First-principles data

According to optB88-vdW//rev-vdW-DF2, the reaction CHCHO* → C2H2* + O* on Ru(0001) (remark: not checked against measurements) has a reaction energy with each species adsorbed separately of -1.00 eV.
According to r2SCAN+rVV10, the reaction Hf(NMe2)4 → C8H23HfN4* + H* (by C-H scission, on the surface's metal atoms; Hf(NMe2)4 = tetrakis(dimethylamido)hafnium) on Mo(110), with half a layer of O in threefold hollows (2×1) (1.12 nm² cell) (remark: not checked against measurements; other bonds change too) has a reaction energy from the separated reactants to the adsorbed products, with the surface annealed of -2.87 eV.